Computed values

rhombohedral CuIrBa6 [R-3, No. 148] / r²SCAN / second-order elastic constant C15: -1.4 GPa
triclinic Ir5Ru2Co2 [P-1, No. 2] / r²SCAN / second-order elastic constant C24: 1.7 GPa / second-order elastic constant C25: 45.3 GPa / second-order elastic constant C26: 1.3 GPa / second-order elastic constant C34: 7.2 GPa / second-order elastic constant C35: -14.4 GPa / second-order elastic constant C36: -3.3 GPa
Ca2AuGa2 [C2/m] / r²SCAN / second-order elastic constant C46: 4.8 GPa
triclinic KNiSe2O8 [P-1, No. 2] / r2SCAN+U / second-order elastic constant C45: 0.2 GPa / second-order elastic constant C46: 1.9 GPa / second-order elastic constant C56: 4.0 GPa